With r2SCAN ΔSCF, we obtain for a carbon-for-sulfur substitution in 2H-WS₂ (P6₃/mmc) (2H polytype, at the measured lattice, charge -2, atom: W with 1 C at 2.03 Å and 5 S at 2.41 to 2.43 Å, 2.0 Å from the defect) (remark: such values missed their lab check, which had only other elements) a W 4f core-level binding energy shift from the defect-free crystal of -1.16 eV, an initial-state component of the tungsten 4f XPS chemical shift, referenced to the defect-free host of -1.21 eV and a final-state term of the W 4f CLS (referenced to the defect-free bulk) of 0.05 eV. Calculations on a W atom (bonded to 1 O at 2.09 Å and 10 W at 2.73 to 3.23 Å; bonded to the added O; 3.1 Å into the electrode from the electrode's outer plane that the polarization points towards) at interstitial O (3.0 Å into the electrode from the electrode's outer plane that the polarization points towards) in a stack of W(001)/o-Hf₀.₅Zr₀.₅O₂/W(001) capacitor with an excess of 6.0 O/nm² with LAK ΔSCF on r2SCAN geometries (remark: atoms' shifts narrowly missed their lab check; one small model of the interface; the stack has a lower, rebuilt form) yield a W 4f core-level shift (CLS) referenced to the same atom in the defect-free cell of 0.34 eV.